Calculated properties

formula; case; method; remark; result
layered hexagonal phase of GaN with a lanthanum cation fraction of 8.33%, constrained to stay flat; on a wurtzite-phase (0001) template at 0% epitaxial strain, single quasirandom Ga44La4N48 supercell; r2SCAN; not checked against measurements; "lattice constant a 3.256 Å; lattice constant c 5.475 Å"
Si–O bond cleavage in Si(OH)3-OSiH3 (a cluster model of SiO2) by HCl in aqueous solution; 3 more explicit waters, c(etchant) = 1 mol/L, etchant preassembled, direct reaction with no adduct, alternative to the lowest route found; ωB97M-V/C-PCM//B3LYP-D4; this method missed its lab check; Gibbs energy barrier at 25 °C (largest rise from the reactants or any minimum reached first) 88.1 kJ/mol
gas-phase dissociative ionization e⁻ + HfCp(OMe)3 → HfCp(OMe)2 + OCH3⁺ (rearranged) + 2 e⁻; -; ωB97M-V//ωB97X-D3(BJ); not checked against measurements; thermochemical threshold energy at 0 K 12.03 eV
a-SiO2 with a surface OH coverage of 4.1 per nm²; "reaction [C5H9O2]* + MoCl5 → Cl* + [C5H9O2]MoCl4 at a full inhibitor layer of pivalic acid (bound by tBuCOOH + OH* → C5H9O2* + H2O; 2.8 per nm²), less one molecule per cell,, supercell area of 1.45 nm²"; optB88-vdW//r²SCAN+rVV10; "not checked against measurements; one patch of a glass that a learned potential made; the slab has a lower form"; "reaction energy (from the separated reactants to the adsorbed products) -0.50 eV; reaction energy (from the separated reactants to the separated products) 0.14 eV"